{"formula": "SiHCl3/a-InGaZnO4 with 6.9 surface OH groups per nm²", "case": "adsorbed as the whole molecule, 0.86 per square nanometre", "xc": "rev-vdW-DF2//r2SCAN+rVV10", "remark": "not checked against measurements; one small patch, and a learned potential made the glass; the surface is metastable, as it has a lower form; at best metastable, as a reacted form is lower in r2SCAN+rVV10; a bond of the surface opens", "adsorbate binding energy E_b (more negative = stronger binding) [eV]": -0.98}
{"formula": "RhAl (rhodium aluminide)", "sg": "Pm-3m, cubic", "case": "Rh self-interstitial (Rh_i)", "xc": "PBEsol", "remark": "not checked against measurements", "effective formation energy at 300 °C and exact stoichiometry [eV]": 7.17}
{"formula": "free-standing (100) slab of polar orthorhombic (Pca21) Hf0.5Zr0.5O2 with 6 cation layers", "case": "polar axis c, Hf and Zr in alternate planes, 1×2 cell, bare, doped with 1 Si for Hf per 51 Å² cell, dopants in the second cation layer at the face with the lower vacuum level before doping", "xc": "PBEsol on r2SCAN+rVV10 geometries", "remark": "the same calculation in r2SCAN+rVV10 missed its lab check; the doped film is only metastable; includes the doped film's leaving its phase with the dopants in the middle", "E_seg(Si) relative to a mid-film site (negative means segregation is preferred) [eV per Si]": 0.143}
{"formula": "a-SiO2 with an OH site density of 4.1 sites/nm²", "case": "reaction O-H* + HfCp2Me2 → O-Hf(C5H5)2Me* + CH4 (HfCp2Me2 = bis(cyclopentadienyl)dimethylhafnium) at a full inhibitor layer of trimethoxy(propyl)silane (bound by Si(nPr)(OMe)3 + H* → SiC5H13O2* + CH4O; 2.8 per nm²), less one molecule per cell,, 1.45 nm² surface unit cell", "xc": "r2SCAN+rVV10", "remark": "not checked against measurements; one patch of a glass that a learned potential made; the slab has a lower form", "ΔE_TS (vs. separated reactants) [eV]": 0.07, "activation barrier from the adsorbed state [eV]": 0.84, "change in transition-state energy due to the inhibitor (inhibited − uninhibited, most favorable site on each) [eV]": 0.81, "energy of the adsorbed products relative to the separated reactants [eV]": -2.24, "E(separated products) − E(separated reactants) [eV]": -1.90}
{"formula": "bilayer of α-In2Se3-type Ga2S3 (fourfold side up) on α-In2Se3-type Ga2S3 (fourfold side down) in AbBcA CaBbC stacking", "case": "stacking listed bottom to top, anions in uppercase", "xc": "rev-vdW-DF2", "remark": "not checked against measurements; sensitive to the choice of valence shells", "energy relative to AbBcA BcAaB stacking [meV per unit cell]": 9.72, "interlayer distance between facing atomic planes [angstrom]": 3.111}
{"formula": "Rh_Mo defect in a free-standing 2H-MoSe2 monolayer", "xc": "rev-vdW-DF2", "remark": "such values missed their lab check", "(0/1-) thermodynamic transition level above the valence band edge [eV]": 1.28, "(0/1-) thermodynamic transition level below the conduction band edge [eV]": 0.21, "vacuum-aligned ε(0/-1) [eV]": -4.25, "(1-/2-) thermodynamic transition level above the valence band edge [eV]": 2.09, "(1-/2-) thermodynamic transition level below the conduction band edge [eV]": -0.60, "vacuum-aligned ε(-1/-2) [eV]": -3.44}
{"formula": "the gas-phase dissociative ionization e⁻ + CaI → Ca + I⁺ + 2 e⁻", "xc": "r2SCAN-D4//ωB97X-D3(BJ)", "remark": "not checked against measurements", "thermochemical threshold E_th(0 K) [eV]": 13.57}
{"formula": "Mo_i in amorphous Al2O3", "case": "charge state +4, E_F at midgap, averaged over the lowest-energy site of each cell", "xc": "r2SCAN+rVV10 on r2SCAN geometries", "remark": "not checked against measurements; a learned potential made the glass", "solution energy referenced to bulk Mo [eV]": 3.15, "solution energy relative to a free Mo atom [eV]": -2.84}
{"formula": "GaCl(OSiH3)⁺ + Cl dissociation pathway of isolated GaCl2(OSiH3)⁺", "xc": "ωB97M-V//ωB97X-D3(BJ)", "remark": "not checked against measurements", "reaction energy for dissociation at 0 K [eV]": 1.66}
{"formula": "bond scission in COOH* to give CO* and OH* on NiSi(010) with a mixed Ni–Si termination (axis convention b < a < c)", "xc": "optB88-vdW//rev-vdW-DF2", "remark": "the same calculation in rev-vdW-DF2 missed its lab check; the saddle is mainly another motion than the bond's breaking", "reaction barrier measured from the adsorbed reactant [eV]": 0.60}
{"formula": "gas-phase dissociative electron attachment e⁻ + WO2(NMe2) → WO(NMe2)⁻ + O", "xc": "r2SCAN-D4//ωB97X-D3(BJ)", "remark": "not checked against measurements; a ground state's spin is unsure", "thermochemical threshold E_th(0 K) [eV]": 6.85}
{"formula": "3C-SiC", "sg": "F-43m", "case": "B on Si's site next to B on Si's site, in its lowest form at each charge", "xc": "DD-r2SCAN", "remark": "not checked against measurements", "minimum principal component of the elastic dipole tensor, charge state -1, Fermi level at the valence band maximum (positive for expansion) [eV]": -17.9, "second-largest principal value of the elastic dipole tensor P_ij at q = -1 with the Fermi level at the valence band edge (positive sign for expansion) [eV]": -17.2, "largest eigenvalue of the defect force-dipole tensor at charge -1, with the Fermi level at the valence band edge (positive when the defect expands the lattice) [eV]": -8.2}
{"formula": "InP (indium monophosphide)", "case": "Ta atom occupying an In lattice site (Ta_In), charge +2, defect conc. 1E20 cm-3, w/o free-carrier scattering", "xc": "PBEsol (partly with r2SCAN force constants) + T-matrix and Boltzmann transport", "remark": "the same calculation in r2SCAN missed its lab check on dopants that give free carriers; the defect's scattering is probably a little low; from a small supercell, whose images affect the defect strongly", "lattice contribution to the thermal conductivity at 200 K [W m⁻¹ K⁻¹]": 27.1, "lattice contribution to the thermal conductivity at 400 K [W m⁻¹ K⁻¹]": 15.6, "lattice contribution to the thermal conductivity at 600 K [W m⁻¹ K⁻¹]": 10.9}
{"formula": "clean Cu(111) surface", "case": "C atom (bonded to H, C and N; 3.0 Å above the adsorbate-free surface's top heavy atom) of intact adsorbed imidazole, at a coverage of 1.14/nm²", "xc": "r2SCAN+rVV10", "bond distance R(C–H) [angstrom]": 1.08, "C–C bond length [angstrom]": 1.36, "bond distance R(C–N) [angstrom]": 1.38}
{"formula": "GeSi3", "sg": "P-4m2, tetragonal", "case": "Ta atom occupying a Ge lattice site (Ta_Ge), alloy with ordered site occupancies", "xc": "DD-RSH-CAM", "remark": "spin-orbit coupling matters here, and is left out; less sure for a partly filled d or f shell; this method missed its lab check", "(1+/0) thermodynamic transition level above the valence band edge [eV]": 0.29, "(1+/0) thermodynamic transition level below the conduction band edge [eV]": 0.60, "(0/1-) thermodynamic transition level above the valence band edge [eV]": 0.61, "(0/1-) thermodynamic transition level below the conduction band edge [eV]": 0.29}
{"formula": "NbCl5 adsorbed on bare C54-TiSi2(001)", "case": "coverage 0.64 per nm², intact", "xc": "r2SCAN+rVV10", "remark": "the thin slab distorts; the surface is metastable, as it has a lower form", "Q_Bader(adsorbate), net [e]": -1.57, "ΔΦ_ads [eV]": 1.34}
{"formula": "gaseous AlMe3(NH3)", "xc": "PBE0-D3(BJ)", "Al-C bond length (central atom to ligand) [angstrom]": 1.980, "Al-N bond length (central atom to ligand) [angstrom]": 2.078, "intrinsic atomic orbital charge on the central Al [e]": 1.08, "Bader charge of the central Al atom [e]": 2.35}
{"formula": "amorphous Ga2O3", "case": "Ga atom (bonded to 4 O; to 5 O without the defect; 2.30 Å from the defect) at an O vacancy holding one H (charge +1; as H on metal; the missing O was bonded to 4 Ga; nearest metals Ga at 1.8 Å, Ga at 2.1 Å, Ga at 2.2 Å, Ga at 2.3 Å and Ga at 3.4 Å)", "xc": "r2SCAN", "remark": "not checked against measurements; a learned potential made the glass; without the cell's charged background, about 0.2 eV higher per unit of positive charge; with the core hole its sign may differ", "initial-state Ga 1s core-level binding energy shift relative to the Ga average in the defect-free film [eV]": 0.41, "ΔE_B(Ga 1s, initial state) with respect to the same site in the defect-free cell [eV]": 0.35}
{"formula": "H-covered Si(001)-2×1 with unrebonded SB steps", "case": "reaction Si3H8(g) + H* → Si2H5* + SiH4(g) (exchange with a surface group; the molecule's Si atom gives one of its own H atoms to the leaving group, and takes the surface's) at a surface Si atom at a step's edge, 4.73 nm² cell", "xc": "r2SCAN+rVV10", "interatomic distance of the newly created Si-Si bond in the reaction product [angstrom]": 2.35, "interatomic distance of the newly created Si-H bond in the reaction product [angstrom]": 1.49}
{"formula": "Li3Au", "sg": "Fm-3m, cubic", "case": "r²SCAN geometry", "xc": "r2SCAN + spin-orbit coupling + Boltzmann transport with a constant mean free path", "remark": "the same calculation in r2SCAN missed its lab check; the lattice has imaginary phonons at 295 K in one or more functionals; the mean Hall coefficient's sign depends on the scattering that is assumed", "ordinary Hall coefficient R_0 in the weak-field limit at 295 K (negative for electron-like carriers) [×10⁻¹⁰ m³/C]": 0.426}
{"formula": "c-boron nitride", "case": "Zn at an interstitial site (Zn_i)", "xc": "r2SCAN with HSE06 band edges", "remark": "a lower state may be missing; the guest may have taken a host atom's site; a further charge may be stable", "minimum stable charge state [e]": -2}
{"formula": "gas-phase reaction SiH3N(C(CH3)(NCH(CH3)2))(CH(CH3)2) → HiPr-amd + SiH2", "case": "HiPr-amd: N,N'-diisopropylacetamidine", "xc": "r2SCAN-D4//PBE0-D3(BJ)", "remark": "the same calculation in ωB97M-V missed its lab check on main-group barriers; the saddle lies below the separated products", "enthalpy of activation at 298 K for a single step [kJ/mol]": 123.8}
{"formula": "HfCl4 adsorption on hydroxylated hexagonal La2O3(0001), OH coverage 10.0 nm⁻²", "case": "adsorbed as the whole molecule, 0.83 per square nanometre", "xc": "RPA@PBEsol//r2SCAN+rVV10", "remark": "not checked against measurements; one of several forms of this termination; the surface is metastable, as it has a lower form; a bond of the surface opens", "adsorbate binding energy E_b (more negative = stronger binding) [eV]": -3.64}
{"formula": "splitting of a free COBr molecule into neutral CO and Br fragments", "xc": "ωB97M-V//ωB97X-D3(BJ)", "remark": "not checked against measurements", "BDE(0 K) [eV]": -0.15}